Computed values

tetragonal GaBaSbF(100) (P4/nmm), 9.6 Å thick film by TM → electron affinity (EA) 3.10 eV